[HSE06 hybrid DFT] Dy₅Pb₃N in P6₃/mcm (remark: 4f levels left out): theoretical energy band gap = 0.00 eV